Fe2Co3Al (P-3m1) (species: N2) was studied in r²SCAN, where its energy liberated on incorporation of N$_2$ equals 4.17 eV per molecule and its N$_2$ uptake by weight in the first reaction step equals 4.4 %.